Formula  Symmetry  Case  Functional  Energy above rivals once emptied of K [meV per atom]
potassium tetrafluoromanganate(III)  C2/c  element: K  r²SCAN+U  54